DFT results

## spinel cadmium indium sulfide(100)
band alignment (HSE06, as a correction to r²SCAN+rVV10) results
remark: about 0.3 eV more on a face of like energy
VBO for holes coming from InP (HSE06, most stable face): 1.17 eV